Calculated properties

- KNaS (space group Fddd): HSEsol heat of formation -1.13 eV atom⁻¹
- Hg₂CsCl₃ (space group P4/mmm, No. 123): r²SCAN+rVV10 heat of formation -1.15 eV atom⁻¹
- trirutile-type Li2MoF6 (space group P42/mnm): r2SCAN meta-GGA heat of formation -2.95 eV atom⁻¹
- PdRhYP₂ (space group I-4m2, No. 119): r2SCAN meta-GGA heat of formation -1.06 eV atom⁻¹